Calculated properties

DFT-PBEsol gives Mn_Mg in MgO (neutral, 5 unpaired electrons) a radial distance R of the 6 nearest O atoms from Mn of 2.15 Å and a Mn–O stretching force constant for the 6 nearest O neighbors of 2.0 eV/Å².